Simulation summary

r2SCAN+rVV10 gives the reaction Si-CH3 + H2S → Si-SH + CH4 of one molecule with one Si-CH3 bond in Si30C10O55H30 supercell representing OSG (SiCOH) with 1 terminal methyl per 3 Si (one representative site, d(Si–C) = 1.84 Å, attacked Si bound to 3 O + 1 C, leaving C to 3 H + 1 Si, ∠Si–C–X = 110°, 111°, 111°) (remark: the glass is a bond-switching model) a calculated gap of the cell at Γ (before the molecule comes) of 6.16 eV, a calculated gap of the cell at Γ (with the molecule beside it, before it reacts) of 4.97 eV and a calculated gap of the cell at Γ (in the product) of 5.28 eV. PBE0-D3(BJ) on r2SCAN+rVV10 geometries predicts that the reaction Hf-N + HCl → Hf-Cl + H-N of one molecule with one Hf-N bond in amorphous Hf2Si2O5N2 (at one 2.17 Å bond picked as typical, with the attacked Hf bonded to 3 N and 5 O, and the leaving N to 1 Si and 3 Hf at angles of 90°, 109° and 125° to the bond) (remark: a learned potential made the glass) has a calculated gap of the cell at Γ (before the molecule comes) of 4.96 eV. PBE0-D3(BJ) on r2SCAN+rVV10 geometries predicts that the reaction Y-O + NH3 → Y-NH2 + H-O of one molecule with one Y-O bond in amorphous Y2O3 (at one 2.21 Å bond picked as typical, with the attacked Y bonded to 6 O, and the leaving O to 4 Y at angles of 94°, 106° and 132° to the bond) (remark: a learned potential made the glass; the attacked bond doesn't fully break) has a calculated gap of the cell at Γ (in the product) of 5.72 eV. r2SCAN+rVV10 gives the reaction C=C + HCl → C(Cl)-CH of one molecule with one C=C bond in a-C:H with a hydrogen content of 36 at.% (simulation cell C96H54) (typical C=C site, d = 1.36 Å, attacked C bonded to 3 C, opposite C bonded to 3 C at 117° and 117° to the C=C bond) (remark: the glass is a bond-switching model; the molecule is no longer intact at the start) a calculated gap of the cell at Γ (with the molecule beside it, before it reacts) of 0.96 eV. r2SCAN+rVV10 predicts that the reaction Nb-O + HF → Nb-F + H-O of one molecule with one Nb-O bond in Nb2O5 with an amorphous structure (one bond selected for low E_product, r = 1.88 Å, θ(Nb–O–Nb) = 99°, nearest neighbors of attacked Nb: 5 O, of leaving O: 2 Nb) (remark: a learned potential made the glass; the molecule splits at another bond first; the attacked bond doesn't fully break) has a calculated gap of the cell at Γ (in the product) of 3.13 eV. PBE0-D3(BJ) on r2SCAN+rVV10 geometries predicts that the reaction Ge-Se + HBr → Ge-Br + H-Se of one molecule with one Ge-Se bond in GeSe2 with an amorphous structure (attack on the Ge of an GeSe4 unit at one 2.39 Å bond chosen for a low saddle point, leaving Se shared by 2 Ge with a bridging angle of 103°) (remark: a learned potential made the glass; the highest of 3 saddles; a higher saddle may lie on the way) has a calculated gap of the cell at Γ (at the transition state) of 2.55 eV. PBE0-D3(BJ) on r2SCAN+rVV10 geometries predicts that the reaction Mg-O + HF → Mg-F + H-O of one molecule with one Mg-O bond in MgAl2O4 with an amorphous structure (for cleavage of one typical Mg–O bond of length 2.2 Å, Mg center bound to 5 O, departing O bound to 2 Al and 2 Mg, angles at O of 90°, 95° and 106° to the bond) (remark: a learned potential made the glass) has a calculated gap of the cell at Γ (before the molecule comes) of 6.05 eV. PBE0-D3(BJ) on r2SCAN+rVV10 geometries predicts that the reaction Si-O + H2S → Si-SH + H-O of one molecule with one Si-O bond in BPSG oxide with atomic ratios B/Si = 3/14 and P/Si = 2/14 (simulation cell Si28B6P4O75) (site selected as typical, Si–O distance 1.62 Å, first shell of 4 O for the attacked Si and 2 Si for the leaving O, Si–O–Si = 136°) (remark: the glass is a bond-switching model) has a calculated gap of the cell at Γ (before the molecule comes) of 7.73 eV, a calculated gap of the cell at Γ (with the molecule beside it, before it reacts) of 6.45 eV, a calculated gap of the cell at Γ (at the transition state) of 6.92 eV and a calculated gap of the cell at Γ (in the product) of 6.27 eV. PBE0-D3(BJ) on r2SCAN+rVV10 geometries predicts that the reaction Ge-S + HBr → Ge-Br + H-S of one molecule with one Ge-S bond in GeS2 with an amorphous structure (one bond selected for low E_product, r = 2.14 Å, θ(Ge–S–Ge) = 104°, nearest neighbors of attacked Ge: 3 S, of leaving S: 2 Ge) (remark: a learned potential made the glass) has a calculated gap of the cell at Γ (before the molecule comes) of 2.79 eV. r2SCAN+rVV10 gives the reaction Al-N + H2S → Al-SH + H-N of one molecule with one Al-N bond in AlN with an amorphous structure (single typical site: bond length 1.87 Å, Al under attack with 4 N neighbors, departing N with 3 Al neighbors and angles to the bond of 110° and 114°) (remark: a learned potential made the glass) a calculated gap of the cell at Γ (before the molecule comes) of 2.92 eV. PBE0-D3(BJ) on r2SCAN+rVV10 geometries predicts that the reaction Si-H + HBr → Si-Br + H2 of one molecule with one Si-H bond in hydrogenated amorphous silicon carbide (SiC:H) with 42% H (modelled as Si40C44H60) (at one 1.48 Å bond picked as typical, with the attacked Si bonded to 1 H, 1 C and 2 Si, and the leaving H to 1 Si) (remark: the glass is a bond-switching model; the highest of 2 saddles; a higher saddle may lie on the way) has a calculated gap of the cell at Γ (at the transition state) of 2.91 eV. PBE0-D3(BJ) on r2SCAN+rVV10 geometries predicts that the reaction Hf-O + NH3 → Hf-NH2 + H-O of one molecule with one Hf-O bond in amorphous HfAl2O5 (at one 2 Å bond picked as typical, with the attacked Hf bonded to 7 O, and the leaving O to 1 Al and 2 Hf at angles of 103° and 121° to the bond) (remark: a learned potential made the glass) has a calculated gap of the cell at Γ (before the molecule comes) of 6.57 eV and a calculated gap of the cell at Γ (with the molecule beside it, before it reacts) of 6.41 eV. PBE0-D3(BJ) on r2SCAN+rVV10 geometries gives the reaction B-O + HCl → B-Cl + H-O of one molecule with one B-O bond in borosilicate glass (BSG) with 4 B atoms per 15 Si atoms (Si30B8O72 cell) (at a representative 1.36 Å B–O bond, attacked B coordinated by 3 O, leaving O by 1 B and 1 Si, B–O–Si angle 143°) (remark: the glass is a bond-switching model) a calculated gap of the cell at Γ (before the molecule comes) of 8.25 eV, a calculated gap of the cell at Γ (with the molecule beside it, before it reacts) of 7.95 eV and a calculated gap of the cell at Γ (in the product) of 7.76 eV. PBE0-D3(BJ) on r2SCAN+rVV10 geometries gives the reaction Hf-O + H2S → Hf-SH + H-O of one molecule with one Hf-O bond in HfSiO4 with an amorphous structure (one bond selected for low E_product, r = 1.97 Å, θ(Hf–O–Hf) = 107°, nearest neighbors of attacked Hf: 6 O, of leaving O: 2 Hf) (remark: a learned potential made the glass; the attacked bond doesn't fully break) a calculated gap of the cell at Γ (at the transition state) of 6.13 eV and a calculated gap of the cell at Γ (in the product) of 6.01 eV. PBE0-D3(BJ) on r2SCAN+rVV10 geometries gives the reaction Si-O + H2 → Si-H + H-O of one molecule with one Si-O bond in MgSiO3 with an amorphous structure (at a representative 1.63 Å Si–O bond, with the attacked Si coordinated by 4 O, and the leaving O by 1 Si and 2 Mg at 117° and 125° to that bond) (remark: a learned potential made the glass; the highest of 3 saddles; a higher saddle may lie on the way) a calculated gap of the cell at Γ (at the transition state) of 5.40 eV. r2SCAN+rVV10 predicts that the reaction Si-Si + HCl → Si-Cl + H-Si of one molecule with one Si-Si bond in amorphous Si44O66 (SiOₓ, x = 1.5) (Si–Si bond of 2.42 Å selected to give a low product energy, with 2 O and 2 Si around the attacked Si and 2 O plus 2 Si on the leaving Si, at angles of 102°, 111° and 117° to the bond) (remark: the glass is a bond-switching model) has a calculated gap of the cell at Γ (before the molecule comes) of 3.04 eV, a calculated gap of the cell at Γ (with the molecule beside it, before it reacts) of 3.06 eV and a calculated gap of the cell at Γ (in the product) of 3.24 eV. r2SCAN+rVV10 gives the reaction Ti-O + HCl → Ti-Cl + H-O of one molecule with one Ti-O bond in amorphous TiO2 (at one 1.92 Å bond picked as typical, with the attacked Ti bonded to 6 O, and the leaving O to 3 Ti at angles of 102° and 160° to the bond) (remark: a learned potential made the glass; the molecule splits at another bond first; the attacked bond doesn't fully break) a calculated gap of the cell at Γ (in the product) of 2.74 eV. PBE0-D3(BJ) on r2SCAN+rVV10 geometries predicts that the reaction Hf-O + NH3 → Hf-NH2 + H-O of one molecule with one Hf-O bond in La2Hf2O7 with an amorphous structure (at one 1.99 Å bond picked for a low product, with the attacked Hf bonded to 5 O, and the leaving O to 2 Hf and 2 La at angles of 95°, 124° and 127° to the bond) (remark: a learned potential made the glass; the attacked bond doesn't fully break) has a calculated gap of the cell at Γ (in the product) of 5.96 eV. PBE0-D3(BJ) on r2SCAN+rVV10 geometries gives the reaction Ta-O + HBr → Ta-Br + H-O of one molecule with one Ta-O bond in Ta2O5 with an amorphous structure (single typical site: bond length 1.9 Å, Ta under attack with 6 O neighbors, departing O with 3 Ta neighbors and angles to the bond of 125° and 140°) (remark: a learned potential made the glass; the molecule splits at another bond first; the attacked bond doesn't fully break) a calculated gap of the cell at Γ (in the product) of 5.09 eV. PBE0-D3(BJ) on r2SCAN+rVV10 geometries predicts that the reaction Si-O + H2 → Si-H + H-O of one molecule with one Si-O bond in amorphous SiO2 of low density (at one 1.62 Å bond picked for a low transition state, with the attacked Si bonded to 4 O, and the leaving O to 2 Si at an angle of 129° to the bond) (remark: the glass is a bond-switching model) has a calculated gap of the cell at Γ (before the molecule comes) of 8.24 eV, a calculated gap of the cell at Γ (with the molecule beside it, before it reacts) of 8.28 eV, a calculated gap of the cell at Γ (at the transition state) of 7.82 eV and a calculated gap of the cell at Γ (in the product) of 8.02 eV. PBE0-D3(BJ) on r2SCAN+rVV10 geometries gives the reaction Sn-O + H2O → Sn-OH + H-O of one molecule with one Sn-O bond in ZnSnO3 with an amorphous structure (one typical site: 2.13 Å bond, attacked Sn with 6 O neighbors, leaving O with 1 Zn and 2 Sn neighbors, angles to the bond 102° and 134°) (remark: a learned potential made the glass) a calculated gap of the cell at Γ (before the molecule comes) of 3.16 eV. r2SCAN+rVV10 gives the reaction Si-O + H2O → Si-OH + H-O of one molecule with one Si-O bond in TiSi2O6 with an amorphous structure (at one 1.64 Å bond selected for low product energy, attacked Si coordinated by 4 O, leaving O by 1 Si and 1 Ti, Si–O–Ti angle 140°) (remark: a learned potential made the glass) a calculated gap of the cell at Γ (before the molecule comes) of 3.83 eV, a calculated gap of the cell at Γ (with the molecule beside it, before it reacts) of 3.31 eV, a calculated gap of the cell at Γ (at the transition state) of 3.90 eV and a calculated gap of the cell at Γ (in the product) of 4.18 eV. PBE0-D3(BJ) on r2SCAN+rVV10 geometries gives the reaction Si-O + HCl → Si-Cl + H-O of one molecule with one Si-O bond in amorphous Zn2SiO4 (at one 1.61 Å bond picked for a low transition state, with the attacked Si bonded to 4 O, and the leaving O to 1 Si and 2 Zn at angles of 100° and 163° to the bond) (remark: a learned potential made the glass; the molecule splits at another bond first) a calculated gap of the cell at Γ (in the product) of 4.76 eV. PBE0-D3(BJ) on r2SCAN+rVV10 geometries predicts that the reaction Ge-O + HCl → Ge-Cl + H-O of one molecule with one Ge-O bond in amorphous GeO2 (at one 1.74 Å bond picked as typical, with the attacked Ge bonded to 4 O, and the leaving O to 2 Ge at an angle of 127° to the bond) (remark: a learned potential made the glass; the attacked bond doesn't fully break) has a calculated gap of the cell at Γ (in the product) of 5.20 eV. PBE0-D3(BJ) on r2SCAN+rVV10 geometries gives the reaction Si-O + CH3OH → Si-OCH3 + H-O of one molecule with one Si-O bond in organosilicate glass (SiCOH) with one methyl group to each Si (modelled as Si22C22O33H66) (at one 1.63 Å bond picked for a low transition state, with the attacked Si bonded to 3 O and 1 C, and the leaving O to 2 Si at an angle of 132° to the bond) (remark: the glass is a bond-switching model) a calculated gap of the cell at Γ (before the molecule comes) of 7.60 eV, a calculated gap of the cell at Γ (with the molecule beside it, before it reacts) of 7.25 eV and a calculated gap of the cell at Γ (in the product) of 7.72 eV. PBE0-D3(BJ) on r2SCAN+rVV10 geometries gives the reaction B-C + HBr → B-Br + H-C of one molecule with one B-C bond in amorphous Si28B24N54C8H10 cell representing SiBCN with 8 at.% H (single typical site: bond length 1.55 Å, B under attack with 2 N and 1 C neighbors, departing C with 2 B and 2 Si neighbors at 99°, 111° and 118° to the bond) (remark: the glass is a bond-switching model; this glass's gap and easiest reactions may be those of defects) a calculated gap of the cell at Γ (before the molecule comes) of 4.09 eV. PBE0-D3(BJ) on r2SCAN+rVV10 geometries predicts that the reaction Si-N + H2S → Si-SH + H-N of one molecule with one Si-N bond in amorphous Si2N2O (at one 1.72 Å bond picked for a low transition state, with the attacked Si bonded to 1 O and 3 N, and the leaving N to 3 Si at angles of 87° and 122° to the bond) (remark: a learned potential made the glass) has a calculated gap of the cell at Γ (before the molecule comes) of 4.96 eV and a calculated gap of the cell at Γ (with the molecule beside it, before it reacts) of 4.93 eV. PBE0-D3(BJ) on r2SCAN+rVV10 geometries gives the reaction Sn-O + NH3 → Sn-NH2 + H-O of one molecule with one Sn-O bond in SnO2 with an amorphous structure (single typical site: bond length 2.06 Å, Sn under attack with 5 O neighbors, departing O with 3 Sn neighbors and angles to the bond of 119° and 131°) (remark: a learned potential made the glass) a calculated gap of the cell at Γ (before the molecule comes) of 3.02 eV, a calculated gap of the cell at Γ (with the molecule beside it, before it reacts) of 3.05 eV, a calculated gap of the cell at Γ (at the transition state) of 2.46 eV and a calculated gap of the cell at Γ (in the product) of 2.87 eV. PBE0-D3(BJ) on r2SCAN+rVV10 geometries gives the reaction Ge-Se + HCl → Ge-Cl + H-Se of one molecule with one Ge-Se bond in GeSe with an amorphous structure (attack on the Ge of an GeSe2 unit at one 2.55 Å bond chosen for a low saddle point, leaving Se shared by 2 Ge with a bridging angle of 107°) (remark: a learned potential made the glass) a calculated gap of the cell at Γ (before the molecule comes) of 1.92 eV and a calculated gap of the cell at Γ (with the molecule beside it, before it reacts) of 1.85 eV. PBE0-D3(BJ) on r2SCAN+rVV10 geometries gives the reaction Si-OH + HBr → Si-Br + H2O of one molecule with one Si-OH bond in amorphous SiO2 network averaging 1/6 OH group per Si atom (model stoichiometry Si36O75H6) (scission of one typical 1.61 Å bond, first shell of attacked Si: 4 O, of departing O: 1 H + 1 Si, O-centered angle involving this bond 120°) (remark: the glass is a bond-switching model; leaves out any barrier to the bond's final parting) a calculated gap of the cell at Γ (at the transition state) of 6.11 eV. PBE0-D3(BJ) on r2SCAN+rVV10 geometries gives the reaction Si-H + HCl → Si-Cl + H2 of one molecule with one Si-H bond in hydrogenated amorphous silicon carbon nitride (SiCN:H) with 21 at.% H (model composition Si46N32C26H28) (one 1.5 Å bond sampled as typical, leaving H initially bonded to 1 Si, attacked Si lying 1.50 Å from its H neighbour and 1.78, 1.82 and 1.97 Å from its three C neighbours) (remark: the glass is a bond-switching model; this glass's gap and easiest reactions may be those of defects) a calculated gap of the cell at Γ (before the molecule comes) of 3.17 eV, a calculated gap of the cell at Γ (with the molecule beside it, before it reacts) of 3.19 eV, a calculated gap of the cell at Γ (at the transition state) of 2.71 eV and a calculated gap of the cell at Γ (in the product) of 3.21 eV. PBE0-D3(BJ) on r2SCAN+rVV10 geometries gives the reaction Sr-O + NH3 → Sr-NH2 + H-O of one molecule with one Sr-O bond in SrTiO3 with an amorphous structure (2.61 Å bond (low-product choice), Sr attacked with 8 O neighbours, leaving O with 1 Ti and 3 Sr neighbours at 87°, 104° and 159° to the bond) (remark: a learned potential made the glass) a calculated gap of the cell at Γ (before the molecule comes) of 5.65 eV and a calculated gap of the cell at Γ (with the molecule beside it, before it reacts) of 5.49 eV.